Calculated properties

[optB88-vdW//PBE0-D3(BJ)] gas-phase reaction SiH2Br2 → SiHBr + HBr (remark: not checked against measurements): ΔH_298K of reaction = 254.4 kJ mol⁻¹
[r2SCAN+rVV10] organosilicate glass (SiCOH) with one methyl group to each Si (modelled as Si22C22O33H66), one Ar atom, at one cell's lowest site, centred 2.24 Å from the nearest atom of the undisturbed glass, closest contact Ar to H 2.85 Å, at rest (remark: the glass is a bond-switching model): q_Bader(Ar) = -0.01 e, largest single-atom displacement of the glass network = 1.74 Å, glass strain energy = 0.03 eV
[HISS] defect complex of an oxygen vacancy and an added hydrogen atom near the a-HfO2/a-InGaZnO4 heterointerface, z = 2.4 Å into amorphous InGaZnO4, with z = 0 at interface 1 (remark: one site in one model; one charge is only metastable; the glass itself may hold the carrier; the passivant doesn't stay bonded at the defect; includes a wider rearrangement of the stack; its depth differs with its charge; the same calculation in HSE06 missed its lab check): Fermi level above the amorphous InGaZnO4 VBM at which charge states +3 and +1 have equal formation energy = 4.08 eV
[CCSD(T)//ωB97X-D3(BJ)] the gas-phase dissociative ionization e⁻ + HfF2 → HfF + F⁺ + 2 e⁻ (remark: not checked against measurements; the spin-orbit correction may lower a closed shell slightly too much): thermodynamic threshold energy at 0 K = 24.13 eV
[r2SCAN ΔSCF on r2SCAN+rVV10 geometries] dried amorphous SiO2, with strained, exposed Si and 1.4 free OH per nm², C atom (in CH3; bonded to 3 H, and to Si of the surface) of reacted InMe3 (split into C2H6In (on O) and CH3 (on Si)), coverage 0.69 per nm² (remark: not checked against measurements; one small patch, and a learned potential made the glass; the surface is metastable, as it has a lower form; other products may be lower): shift in carbon 1s binding energy from that of carbon bonded to 3 H and In in trimethylindium vapour = 1.26 eV, initial-state part of the C 1s shift (relative to C bonded to 3 H and In in gaseous InMe3) = 1.44 eV, final-state (screening) part of the C 1s shift (relative to C bonded to 3 H and In in gaseous InMe3) = -0.18 eV
[DD-r2SCAN] aluminum nitride (AlN), Ge_Al-O_N associate, ground-state structure at each charge state q (remark: not checked against measurements): Ω_rel for q = -2 with EF at the valence-band maximum = 13.2 Å^3, V_rel (q = -2, EF = CBM) = -0.8 Å^3, dE_f/dε_∥ ((001) biaxial strain, tension positive, charge state -2, EF = E_VBM) = -388 meV/%, rate of change of the formation energy with uniaxial-stress tensile strain along [100], q = -2, Fermi energy at the valence band edge, lowest value over orientations = -161 meV/%, formation energy change per unit tensile strain under [100] uniaxial stress, highest value over orientations, q = -2, EF at the valence band maximum = -92 meV/%
[ωB97M-V without VV10//ωB97X-D3(BJ)] gaseous SnCl2(OH2), name: aquadichlorotin (remark: not checked against measurements): rotationally averaged electronic polarisability in the static limit = 11.8 Å^3
[r2SCAN+rVV10] MeCHO adsorbed on 4H-SiC(0001), with one OH on each top Si atom, non-dissociative adsorption, θ = 1.02 nm⁻² (remark: an idealized termination): E_def,surf = 0.19 eV, E(adsorbate in adsorbed geometry) − E(relaxed free adsorbate) = 0.01 eV, interaction energy (E_int) of the distorted fragments, adsorbate and surface = -0.58 eV, ΔEc,nl on adsorption (nonlocal dispersion term) = -0.18 eV
[r2SCAN meta-GGA] a-InGaZnO (In:Ga:Zn = 1:2:1), Ga atom (bonded to 5 O at 1.82 to 2.10 Å), no defects, quench #1 (remark: such values missed their lab check; a learned potential made the glass): quadrupole interaction constant C_Q of the ⁷¹Ga nucleus = -19.0 MHz, EFG asymmetry parameter η = 0.42
[r2SCAN ΔSCF on r2SCAN+rVV10 geometries] amorphous HfO2 surface with OH at an areal density of 6.7 nm⁻², Cl atom (in Cl3Hf; bonded to Hf, and to Hf of the surface) of the adsorbed product of the step O-H* + HfCl4 → O-HfCl3* + HCl, adsorbate coverage of 0.84 per nm² (remark: not checked against measurements; one small patch, and a learned potential made the glass; the product may have lower forms): Cl 2p3/2 BE shift (reference: Cl attached to Hf in HfCl4 vapor) = -2.87 eV, Cl 2p3/2 binding-energy shift excluding final-state relaxation, relative to Cl bound to Hf in gaseous HfCl4 = -1.74 eV, final-state term of ΔBE(Cl 2p3/2) vs. gas-phase HfCl4 (reference Cl bonded to Hf) = -1.13 eV
[DFT (PBEsol)] aluminum on Ni sites in the NiAl(110) / Si-terminated 3C-SiC(111) coincidence interface, interface area per antisite atom 1.16 nm², commensurate at 10:14 surface cells, 10.9° twist, SiC strains 1.4% / -0.6% (remark: not checked against measurements; an idealized interface, with no sites tried inside the SiC): solute segregation energy to the energetically preferred site from a substitutional site in bulk NiAl (negative if bound) = -0.71 eV
[ωB97M-V//r2SCAN+rVV10] pyridine adsorbed on a free monolayer of WSe2, non-dissociative adsorption, θ = 0.66 nm⁻² (remark: not checked against measurements): E_slab+ads − E_slab − E_ads,free = -0.57 eV